F-43m ZnSe(110) on Pna21 CdP2(100) / r2SCAN+rVV10 with HSE06 band edges / VBO (film relative to the substrate) -0.360 eV / CBO (film relative to the substrate) -0.135 eV
Cmc21 Si2N2O(010) on Pm-3m BaSnO3(100) / r2SCAN+rVV10 with HSE06 band edges / VBO (film relative to the substrate) 0.822 eV / CBO (film relative to the substrate) 4.89 eV